DFT results

tetragonal IrPtSn4 (P4/mmm) by r²SCAN (remark: doubtful) -> formation energy referenced to the Fm-3m phases of PtSn2 and IrSn2 -31.47 meV/atom